We ran r2SCAN+D3(BJ) on monoclinic ZrSeS (space group #10) and found that its avg. distance from Se to its 3 NNs is 2.683 angstrom.

When Ge2SeTe (space group Pm) is calculated with r2SCAN+rVV10, the avg. distance from Se to its 3 NNs is 2.592 angstrom.

We ran r2SCAN meta-GGA on orthorhombic TiSeS (space group #74) (1 + 1 superlattice) and found that its avg. distance from Se to its 3 NNs is 2.555 angstrom.

When monoclinic MnPtSe2S2 (space group #11) (2 + 2 superlattice) is calculated with r2SCAN+rVV10, the avg. distance from Se to its 3 NNs is 2.490 angstrom and the avg. distance from S to its 3 NNs is 2.390 angstrom.